H transfer to the surface (Si2H6* → SiH3SiH2* + H*) on the Si-terminated (112) slab of tetragonal WSi2 with a preadsorbed Br layer of 6.4 atoms nm⁻², 1.24 nm² cell by rev-vdW-DF2 (remark: the layer has a lower arrangement that the search missed; the saddle has no imaginary mode on a rigid slab; the surface itself rearranges; the saddle is mainly another motion than the bond's breaking) -> Si-H distance in the transition state (breaking bond) 1.58 Å, net Bader charge on the adsorbate in the transition state 0.04 e, zero-point correction to the forward barrier -0.02 eV
reaction SiH2Cl2* → SiHCl2* + H* on Si-terminated PtSi(011) (axes b < a < c) precovered with 3.8 CH3 per nm², 1.58 nm² cell by rev-vdW-DF2 -> Si-H distance in the transition state (breaking bond) 1.57 Å, magnitude of the transition state's imaginary frequency (rigid slab) 141 cm-1, net Bader charge on the adsorbate in the transition state -0.25 e, zero-point correction to the forward barrier -0.06 eV